Calculated properties

Crystal	Space group	Functional	Result
La2AuZnSi2	P-6m2	DFT (PBEsol)	out-of-plane (c-axis) ρλ product 61.14 10⁻¹⁶ Ω m²; Poisson's ratio (Voigt–Reuss–Hill average) 0.283; speed of sound (longitudinal, polycrystalline) 4.496 km s⁻¹; S-wave velocity of the polycrystalline material 2.475 km s⁻¹; Debye temperature from elastic constants 291.5 K
rhombohedral Ta2NbMo3	R-3m, rhombohedral	DFT-LDA	E_f 0.07 eV atom⁻¹